V_Si near the interface of SiO2 on strain-relaxed Si0.5Ge0.5(001) (in the Si0.5Ge0.5, 4.9 Å away from interface 2, site bonded to 2 germanium and 2 silicon atoms) was studied in HISS (remark: one site in one model; one charge is only metastable; not converged with the cell's size; the same calculation in HSE06 missed its lab check), where its E(+1/0) − EV, with EV of Si0.5Ge0.5 equals -0.04 eV.